Simulation summary

AlGa<sub>2</sub>In<sub>4</sub>O<sub>12</sub>Sc (P1, #1); MACE-MPA-0 (machine-learned potential); volume per atom 13 Å^3/atom
CoNiCu3Al5 (P4mm), (110) surface, 6.2 Å film; PBEsol+SOC (remark: doubtful); E<sub>vac</sub> − E<sub>F</sub> 4.8 eV
RhNiAuIn (F-43m); MGGAC; electronic DOS in a window of about ±0.4 eV centered on the Fermi energy 0.554 states/eV per atom
CsAlH2 (Cmcm); r²SCAN+SOC (remark: doubtful: it includes the strain energy of another functional's geometry); formation energy from the elements -0.3 eV/atom